Calculated properties

Hg1 K2 O4 Pb1 [P2/m] by SevenNet-l3i5 (machine-learned potential) → frequency of the lowest Γ-point optical mode (negative values denote imaginary frequencies) 52.74 cm^-1